{"formula": "Y2IrAu", "sg": "Fm-3m, #225", "xc": "r2SCAN", "L*": 70, "color coordinate a*": 2, "CIE 1976 b* coordinate": 4, "C*ab": 4}